an adatom of Re on free-standing monolayer 2H-MoS2 by r2SCAN+rVV10 (remark: the same atoms are lower as another defect; not checked against measurements) → binding energy of the free neutral atom to the sheet (positive if bound) 2.11 eV